## Ge3 O1 Zr5 (No. 162), substitutional Pb on the Zr site (8-fold site), 1 out of 30
SCAN results
electronic density of states near the Fermi level (within about 0.4 eV): 0.455 states/eV per atom

## Sb5 Sc8 Sn1 (No. 82)
LDA results
electronic density of states near the Fermi level (within about 0.4 eV): 0.939 states/eV per atom